First-principles data

r2SCAN gives a Ga atom (bonded to 4 O; 3.57 Å from the defect) at an O vacancy (charge 0; the missing O was bonded to 1 Ga and 3 Zn; nearest metals Zn at 1.4 Å, Zn at 1.8 Å, Zn at 2.1 Å, Ga at 2.2 Å and Ga at 3.5 Å) in amorphous gallium zinc oxide with an atomic Ga:Zn ratio of 1:1 (remark: such values missed their lab check; a learned potential made the glass) a ⁷¹Ga QCC (C_Q) of -10.0 MHz and an EFG asymmetry parameter η of 0.40.

LC-ωPBE-D3(BJ)/SMD//B3LYP-D4 predicts that the aqueous cleavage of the Sn-O bond of Sn(OH)3-OSn(OH)3 (a cluster model of SnO2) by HF2⁻ with NH4⁺ (3 further explicit waters, etchant at 1 mol/L, its parts already together, a path on which the metal first binds the new group) (remark: this method missed its lab check; the change with temperature is unreliable; the metal has fewer neighbors than in many solids, so may react far more easily than its film; the metal may hold too few waters; ωB97M-V's barriers on metals are below measured ones; forms with a further bridge, which can be much lower, were left out) has a log10 of the Eyring rate constant per bond (s⁻¹) at 80 °C and 1 M preassociated etchant of 5.1.